Relaxed structures from a DFT study of O on Sb's site at the Al core of the 30° Shockley partial in AlSb (F-43m)

They can include metastable forms and reference structures, such as a clean host or a free molecule. Learned potentials proposed many of the starting structures, and made any amorphous part.

The defect in the perfect supercell (Al288OSb287, charge +1), relaxed in r2SCAN:
576
Lattice="22.7057 -21.4071 0 22.7057 21.4071 0 0 0 17.4789" pbc="T T T"
Al 20.186 -14.279 -0.002
Sb 12.619 -11.6 -0.001
Sb 20.187 -11.602 -0.001
Al 15.141 -10.706 -0.001
Al 22.709 -10.709 -0.001
Sb 15.136 -8.03 0
Sb 22.701 -8.032 -0.001
Al 10.092 -7.135 0
Al 17.657 -7.136 0
Al 25.216 -7.131 0.001
Sb 10.089 -4.458 -0.001
Sb 17.654 -4.46 0
Sb 25.211 -4.457 0.002
Al 5.045 -3.563 -0.002
Al 12.611 -3.564 0
Al 20.175 -3.568 0
Al 27.72 -3.548 0.015
Sb 5.048 -0.884 -0.002
Sb 12.612 -0.887 -0.001
Sb 20.179 -0.893 0
Sb 27.741 -0.879 0.002
Al 15.134 0.005 0
Al 22.699 0.003 0.001
Al 30.264 0.007 0.001
Sb 15.137 2.682 -0.001
Sb 22.705 2.677 0
Sb 30.275 2.679 -0.001
Al 17.662 3.566 -0.001
Al 25.226 3.572 0
Al 32.802 3.563 -0.001
Sb 17.668 6.241 -0.001
Sb 25.232 6.246 0
Sb 32.803 6.238 -0.001
Al 20.189 7.134 0.001
Al 27.755 7.137 0
Al 35.325 7.131 -0.001
Sb 20.191 9.808 -0.001
Sb 27.757 9.813 0
Al 15.177 10.677 0.044
Al 22.712 10.703 -0.001
Al 30.28 10.703 0
Sb 22.704 13.379 -0.001
Sb 30.275 13.38 -0.001
Al 25.228 14.273 -0.001
Sb 25.227 16.95 -0.001
Al 32.555 -6.966 0.432
Al 21.45 -17.842 2.183
Sb 21.453 -15.165 2.182
Sb 29.018 -15.16 2.183
Al 16.404 -14.278 2.183
Al 23.977 -14.274 2.181
Sb 16.403 -11.601 2.184
Sb 23.981 -11.597 2.18
Sb 31.539 -11.594 2.188
Al 11.358 -10.705 2.184
Al 18.925 -10.707 2.183
Al 26.507 -10.708 2.179
Sb 34.106 -8.061 2.233
Sb 11.352 -8.028 2.185
Sb 18.919 -8.031 2.184
Sb 26.474 -8.031 2.186
Al 13.874 -7.135 2.185
Al 21.439 -7.137 2.185
Al 28.98 -7.118 2.218
Al 36.629 -7.131 2.176
Sb 6.306 -4.457 2.183
Sb 13.872 -4.459 2.184
Sb 21.435 -4.462 2.185
Sb 36.583 -4.464 2.188
Sb 28.995 -4.448 2.19
Al 8.828 -3.563 2.183
Al 16.393 -3.566 2.185
Al 23.952 -3.563 2.189
Al 39.111 -3.574 2.183
Al 31.507 -3.544 2.217
Sb 1.257 -0.894 2.182
Sb 8.829 -0.885 2.182
Sb 16.395 -0.89 2.184
Sb 23.961 -0.889 2.186
Sb 31.533 -0.878 2.186
Sb 39.105 -0.9 2.183
Al 3.782 0 2.183
Al 11.35 0.011 2.181
Al 18.917 -0.001 2.185
Al 26.479 0.01 2.189
Al 34.069 -0.016 2.179
Al 41.629 -0.005 2.183
Sb 3.786 2.677 2.183
Sb 11.352 2.691 2.178
Sb 18.922 2.674 2.184
Sb 26.489 2.682 2.186
Sb 34.065 2.661 2.18
Sb 41.632 2.671 2.183
Al 6.309 3.57 2.184
Al 13.874 3.584 2.178
Al 21.444 3.568 2.185
Al 29.012 3.571 2.185
Al 36.588 3.557 2.181
Sb 21.45 6.243 2.185
Sb 29.017 6.245 2.184
Sb 36.587 6.234 2.183
Sb 13.877 6.266 2.171
Al 8.836 7.133 2.183
Al 16.412 7.118 2.191
Al 23.971 7.138 2.185
Al 31.542 7.134 2.184
Sb 16.436 9.787 2.21
Sb 23.973 9.813 2.184
Sb 31.541 9.809 2.184
Al 11.364 10.658 2.176
Al 18.944 10.698 2.191
Al 26.495 10.705 2.184
Sb 18.903 13.372 2.172
Sb 26.49 13.381 2.184
Al 21.431 14.268 2.178
Al 29.013 14.273 2.184
Sb 21.432 16.943 2.178
Al 23.959 17.837 2.181
Sb 22.708 -18.733 4.369
Al 25.231 -17.842 4.369
Sb 17.667 -15.167 4.368
Sb 25.233 -15.165 4.369
Al 20.19 -14.274 4.367
Al 27.755 -14.276 4.369
Sb 12.62 -11.6 4.369
Sb 20.19 -11.598 4.367
Sb 27.754 -11.598 4.371
Al 15.142 -10.706 4.369
Al 22.713 -10.707 4.366
Al 30.273 -10.71 4.372
Sb 15.136 -8.029 4.37
Sb 22.701 -8.031 4.369
Sb 30.269 -8.03 4.375
Al 10.091 -7.135 4.37
Al 17.657 -7.136 4.37
Al 25.217 -7.131 4.375
Al 32.782 -7.125 4.398
Sb 10.088 -4.457 4.369
Sb 17.653 -4.46 4.37
Sb 25.218 -4.458 4.371
Sb 32.798 -4.454 4.374
Sb 40.366 -4.466 4.37
Al 5.042 -3.568 4.368
Al 12.61 -3.564 4.368
Al 20.174 -3.569 4.37
Al 27.733 -3.556 4.379
Al 35.326 -3.565 4.372
Sb 5.043 -0.892 4.368
Sb 12.609 -0.886 4.367
Sb 20.179 -0.894 4.369
Sb 27.746 -0.884 4.371
Sb 35.324 -0.894 4.371
Sb 42.889 -0.895 4.369
Al 0.001 -0.002 4.369
Al 7.566 0.001 4.368
Al 15.132 0.006 4.367
Al 22.699 0.003 4.37
Al 30.267 0.008 4.375
Al 37.85 -0.003 4.369
Sb 7.569 2.678 4.369
Sb 15.134 2.684 4.364
Sb 22.706 2.677 4.37
Sb 30.277 2.68 4.369
Sb 37.848 2.672 4.369
Al 10.092 3.569 4.369
Al 17.662 3.56 4.372
Al 25.227 3.573 4.37
Al 32.804 3.562 4.366
Al 40.372 3.565 4.368
Sb 10.096 6.246 4.37
Sb 17.67 6.232 4.375
Sb 25.233 6.247 4.37
Sb 32.804 6.238 4.367
Al 12.621 7.131 4.368
Al 20.19 7.132 4.37
Al 27.756 7.138 4.37
Al 35.327 7.131 4.368
Sb 12.626 9.81 4.373
Sb 20.199 9.808 4.375
Sb 27.758 9.813 4.369
Al 15.153 10.693 4.371
Al 22.717 10.704 4.371
Al 30.28 10.703 4.369
Sb 15.144 13.37 4.373
Sb 22.699 13.379 4.364
Sb 30.273 13.379 4.37
Al 17.668 14.266 4.368
Al 25.224 14.272 4.367
Sb 25.223 16.947 4.367
Al 20.184 17.837 4.369
Al 21.448 -17.842 6.554
Sb 21.449 -15.166 6.554
Sb 29.015 -15.164 6.554
Al 16.407 -14.274 6.554
Al 23.971 -14.275 6.554
Sb 16.406 -11.598 6.554
Sb 23.97 -11.598 6.554
Sb 31.539 -11.597 6.554
Al 11.358 -10.706 6.554
Al 18.929 -10.706 6.554
Al 26.489 -10.706 6.554
Sb 11.352 -8.029 6.554
Sb 18.92 -8.03 6.554
Sb 26.485 -8.029 6.554
Sb 34.071 -8.036 6.554
Al 13.874 -7.135 6.554
Al 21.44 -7.137 6.554
Al 28.999 -7.128 6.554
Al 36.594 -7.135 6.554
Sb 6.302 -4.459 6.554
Sb 13.87 -4.457 6.554
Sb 21.437 -4.462 6.554
Sb 29.006 -4.455 6.554
Sb 36.585 -4.462 6.554
Al 8.825 -3.567 6.554
Al 16.391 -3.564 6.554
Al 23.954 -3.563 6.554
Al 31.524 -3.558 6.554
Al 39.111 -3.569 6.554
Sb 1.261 -0.893 6.554
Sb 8.826 -0.89 6.554
Sb 16.391 -0.886 6.554
Sb 23.962 -0.889 6.554
Sb 31.536 -0.887 6.554
Sb 39.108 -0.895 6.554
Al 3.784 -0.002 6.554
Al 11.349 0.002 6.554
Al 18.917 -0.005 6.554
Al 26.481 0.009 6.554
Al 34.062 0.002 6.554
Al 41.632 -0.002 6.554
Sb 3.785 2.675 6.554
Sb 11.352 2.679 6.554
Sb 18.924 2.668 6.554
Sb 26.49 2.681 6.554
Sb 34.064 2.674 6.554
Sb 41.631 2.673 6.554
Al 6.308 3.565 6.554
Al 13.876 3.567 6.554
Al 21.444 3.567 6.554
Al 29.014 3.572 6.554
Al 36.589 3.565 6.554
Sb 13.881 6.244 6.554
Sb 21.451 6.241 6.554
Sb 29.018 6.245 6.554
Sb 36.589 6.24 6.554
Al 8.832 7.131 6.554
Al 16.406 7.128 6.554
Al 23.972 7.138 6.554
Al 31.544 7.131 6.554
Sb 16.41 9.805 6.554
Sb 23.978 9.813 6.554
Sb 31.542 9.808 6.554
Al 11.356 10.692 6.554
Al 18.933 10.699 6.554
Al 26.499 10.705 6.554
Sb 18.925 13.375 6.554
Sb 26.485 13.381 6.554
Al 21.447 14.27 6.554
Al 29.01 14.272 6.554
Sb 21.443 16.945 6.554
Al 23.966 17.838 6.554
Sb 22.708 -18.733 8.74
Al 25.231 -17.842 8.74
Sb 17.667 -15.167 8.74
Sb 25.233 -15.165 8.74
Al 20.19 -14.274 8.741
Al 27.755 -14.276 8.74
Sb 12.62 -11.6 8.74
Sb 20.19 -11.598 8.742
Sb 27.754 -11.598 8.738
Al 15.142 -10.706 8.739
Al 22.713 -10.707 8.743
Al 30.273 -10.71 8.737
Sb 15.136 -8.029 8.739
Sb 22.701 -8.031 8.74
Sb 30.269 -8.03 8.735
Al 10.091 -7.135 8.739
Al 17.657 -7.136 8.739
Al 25.217 -7.131 8.734
Al 32.782 -7.125 8.711
Sb 10.088 -4.457 8.74
Sb 17.653 -4.46 8.738
Sb 25.218 -4.458 8.738
Sb 32.798 -4.454 8.735
Sb 40.366 -4.466 8.739
Al 5.042 -3.568 8.741
Al 12.61 -3.564 8.741
Al 20.174 -3.569 8.739
Al 27.733 -3.556 8.73
Al 35.326 -3.565 8.737
Sb 5.043 -0.892 8.741
Sb 12.609 -0.886 8.742
Sb 20.179 -0.894 8.74
Sb 27.746 -0.884 8.738
Sb 35.324 -0.894 8.738
Sb 42.889 -0.895 8.74
Al 0.001 -0.002 8.74
Al 7.566 0.001 8.74
Al 15.132 0.006 8.742
Al 22.699 0.003 8.739
Al 30.267 0.008 8.734
Al 37.85 -0.003 8.74
Sb 7.569 2.678 8.74
Sb 15.134 2.684 8.745
Sb 22.706 2.677 8.739
Sb 30.277 2.68 8.74
Sb 37.848 2.672 8.74
Al 10.092 3.569 8.74
Al 17.662 3.56 8.737
Al 25.227 3.573 8.738
Al 32.804 3.562 8.743
Al 40.372 3.565 8.741
Sb 10.096 6.246 8.739
Sb 17.67 6.233 8.734
Sb 25.233 6.247 8.739
Sb 32.804 6.238 8.741
Al 12.621 7.131 8.741
Al 20.19 7.132 8.738
Al 27.756 7.138 8.739
Al 35.327 7.131 8.741
Sb 12.626 9.81 8.736
Sb 20.199 9.808 8.734
Sb 27.758 9.813 8.74
Al 15.153 10.693 8.738
Al 22.717 10.704 8.737
Al 30.281 10.703 8.739
Sb 15.144 13.37 8.736
Sb 22.699 13.379 8.745
Sb 30.273 13.379 8.739
Al 17.668 14.266 8.741
Al 25.224 14.272 8.742
Sb 25.223 16.947 8.742
Al 20.184 17.837 8.74
Al 21.45 -17.842 10.926
Sb 21.453 -15.165 10.927
Sb 29.018 -15.16 10.926
Al 16.404 -14.278 10.926
Al 23.977 -14.274 10.928
Sb 16.403 -11.601 10.925
Sb 23.981 -11.596 10.929
Sb 31.539 -11.594 10.921
Al 11.358 -10.705 10.924
Al 18.925 -10.707 10.925
Al 26.507 -10.708 10.93
Sb 34.106 -8.061 10.877
Sb 11.352 -8.029 10.924
Sb 18.919 -8.031 10.924
Sb 26.474 -8.031 10.923
Al 13.874 -7.136 10.924
Al 21.439 -7.137 10.924
Al 28.98 -7.118 10.891
Al 36.629 -7.131 10.932
Sb 6.306 -4.457 10.925
Sb 13.872 -4.459 10.924
Sb 21.435 -4.462 10.923
Sb 36.583 -4.464 10.921
Sb 28.995 -4.448 10.919
Al 8.828 -3.563 10.926
Al 16.393 -3.566 10.924
Al 23.952 -3.563 10.92
Al 39.111 -3.574 10.925
Al 31.507 -3.545 10.892
Sb 1.257 -0.894 10.927
Sb 8.829 -0.885 10.927
Sb 16.395 -0.89 10.925
Sb 23.961 -0.889 10.923
Sb 31.533 -0.878 10.923
Sb 39.105 -0.9 10.926
Al 3.782 0 10.926
Al 11.35 0.011 10.928
Al 18.917 -0.001 10.924
Al 26.479 0.01 10.92
Al 34.069 -0.016 10.93
Al 41.629 -0.005 10.925
Sb 3.786 2.677 10.926
Sb 11.352 2.691 10.931
Sb 18.922 2.674 10.925
Sb 26.489 2.682 10.923
Sb 34.065 2.661 10.929
Sb 41.632 2.671 10.926
Al 6.309 3.57 10.925
Al 13.874 3.584 10.931
Al 21.444 3.568 10.924
Al 29.012 3.571 10.924
Al 36.588 3.557 10.928
Sb 21.45 6.243 10.924
Sb 29.017 6.245 10.924
Sb 36.587 6.234 10.926
Sb 13.877 6.266 10.937
Al 8.837 7.133 10.925
Al 16.412 7.118 10.918
Al 23.971 7.138 10.924
Al 31.542 7.134 10.925
Sb 16.436 9.787 10.899
Sb 23.973 9.813 10.925
Sb 31.541 9.809 10.925
Al 11.364 10.658 10.933
Al 18.944 10.698 10.918
Al 26.495 10.705 10.925
Sb 18.903 13.372 10.937
Sb 26.49 13.381 10.925
Al 21.431 14.268 10.931
Al 29.013 14.273 10.925
Sb 21.432 16.943 10.931
Al 23.959 17.837 10.928
Al 32.556 -6.967 12.679
Sb 22.71 -18.734 13.111
Al 25.235 -17.837 13.113
Sb 17.664 -15.175 13.111
Sb 25.244 -15.159 13.113
Al 20.186 -14.279 13.11
Al 27.77 -14.265 13.118
Sb 12.619 -11.6 13.109
Sb 20.187 -11.602 13.11
Sb 27.784 -11.587 13.118
Al 15.141 -10.706 13.109
Al 22.709 -10.709 13.11
Al 30.324 -10.732 13.139
Sb 15.136 -8.03 13.109
Sb 22.701 -8.032 13.11
Sb 30.212 -8.046 13.116
Al 10.092 -7.135 13.109
Al 17.657 -7.136 13.109
Al 25.216 -7.131 13.108
Sb 10.089 -4.458 13.109
Sb 17.654 -4.46 13.109
Sb 25.211 -4.457 13.107
Sb 40.342 -4.482 13.118
Sb 32.794 -4.397 13.116
Al 5.045 -3.563 13.11
Al 12.611 -3.564 13.109
Al 20.175 -3.568 13.109
Al 35.363 -3.607 13.139
Al 27.72 -3.548 13.094
Sb 5.048 -0.884 13.11
Sb 12.612 -0.887 13.11
Sb 20.179 -0.893 13.109
Sb 27.742 -0.879 13.107
Sb 35.323 -0.928 13.118
Sb 42.881 -0.904 13.112
Al 7.57 0.012 13.112
Al 15.134 0.005 13.109
Al 22.699 0.003 13.108
Al 30.264 0.007 13.108
Al 37.844 -0.023 13.117
Sb 7.576 2.693 13.111
Sb 15.137 2.682 13.11
Sb 22.705 2.677 13.109
Sb 30.275 2.679 13.109
Sb 37.844 2.655 13.113
Al 10.095 3.592 13.117
Al 17.663 3.566 13.11
Al 25.226 3.572 13.108
Al 32.802 3.563 13.11
Al 40.367 3.554 13.112
Sb 17.668 6.241 13.11
Sb 25.232 6.246 13.109
Sb 32.803 6.238 13.109
Sb 10.105 6.278 13.118
Al 20.189 7.134 13.108
Al 27.755 7.137 13.109
Al 35.325 7.131 13.109
Al 12.62 7.175 13.127
Sb 20.191 9.808 13.11
Sb 27.757 9.813 13.109
Sb 12.64 9.861 13.132
Al 15.177 10.677 13.065
Al 22.712 10.703 13.11
Al 30.28 10.703 13.109
Sb 15.103 13.341 13.131
Sb 22.704 13.379 13.11
Sb 30.275 13.38 13.109
Al 17.628 14.254 13.127
Al 25.228 14.273 13.11
Sb 25.227 16.95 13.11
Al 20.165 17.829 13.117
Al 22.701 21.403 13.113
Al 21.432 -17.862 15.294
Sb 21.443 -15.18 15.294
Sb 29.094 -15.083 15.294
Al 16.403 -14.278 15.294
Al 23.968 -14.281 15.294
Sb 16.402 -11.601 15.294
Sb 23.974 -11.602 15.294
Sb 31.774 -11.378 15.294
Al 11.357 -10.705 15.294
Al 18.924 -10.707 15.294
Al 26.498 -10.712 15.294
Al 34.377 -10.254 15.294
O 34.829 -8.569 15.294
Sb 11.353 -8.029 15.294
Sb 18.919 -8.031 15.294
Sb 26.478 -8.032 15.294
Al 36.268 -7.585 15.294
Al 13.875 -7.135 15.294
Al 21.438 -7.136 15.294
Al 28.973 -7.085 15.294
Sb 36.458 -4.757 15.294
Sb 6.306 -4.457 15.294
Sb 13.872 -4.459 15.294
Sb 21.436 -4.461 15.294
Sb 28.967 -4.43 15.294
Al 38.989 -3.705 15.294
Al 8.829 -3.564 15.294
Al 16.394 -3.566 15.294
Al 23.953 -3.562 15.294
Al 31.473 -3.551 15.294
Sb 39.058 -0.996 15.294
Sb 1.271 -0.882 15.294
Sb 8.83 -0.886 15.294
Sb 16.395 -0.889 15.294
Sb 23.96 -0.889 15.294
Sb 31.533 -0.884 15.294
Al 41.587 -0.054 15.294
Al 3.796 0.023 15.294
Al 11.352 0.008 15.294
Al 18.918 -0.001 15.294
Al 26.478 0.009 15.294
Al 34.067 -0.011 15.294
Sb 41.612 2.634 15.294
Sb 3.815 2.707 15.294
Sb 11.356 2.687 15.294
Sb 18.923 2.674 15.294
Sb 26.489 2.681 15.294
Sb 34.062 2.664 15.294
Al 6.342 3.626 15.294
Al 13.878 3.577 15.294
Al 21.444 3.568 15.294
Al 29.012 3.571 15.294
Al 36.586 3.559 15.294
Sb 21.449 6.243 15.294
Sb 29.017 6.245 15.294
Sb 36.586 6.235 15.294
Sb 13.886 6.255 15.294
Al 16.41 7.14 15.294
Al 23.971 7.137 15.294
Al 31.541 7.133 15.294
Al 8.92 7.293 15.294
Sb 16.401 9.813 15.294
Sb 23.974 9.812 15.294
Sb 31.541 9.809 15.294
Al 18.925 10.695 15.294
Al 26.496 10.705 15.294
Sb 18.919 13.37 15.294
Sb 26.49 13.381 15.294
Al 21.442 14.271 15.294
Al 29.013 14.273 15.294
Sb 21.443 16.947 15.294
Al 23.968 17.847 15.294
Al 30.324 -10.732 17.448
Al 35.363 -3.607 17.449
Sb 22.71 -18.734 17.476
Al 25.235 -17.837 17.475
Sb 17.664 -15.175 17.477
Sb 25.244 -15.16 17.474
Al 27.77 -14.265 17.47
Sb 27.784 -11.587 17.469
Sb 30.212 -8.046 17.472
Sb 40.342 -4.482 17.47
Sb 32.794 -4.397 17.472
Sb 35.323 -0.927 17.47
Sb 42.881 -0.904 17.476
Al 7.57 0.012 17.476
Al 37.844 -0.023 17.47
Sb 7.576 2.693 17.476
Sb 37.845 2.655 17.475
Al 10.095 3.592 17.471
Al 40.367 3.554 17.476
Sb 10.105 6.278 17.47
Al 12.62 7.175 17.461
Sb 12.64 9.861 17.456
Sb 15.103 13.341 17.456
Al 17.628 14.254 17.461
Al 20.165 17.829 17.471
Al 22.701 21.403 17.475
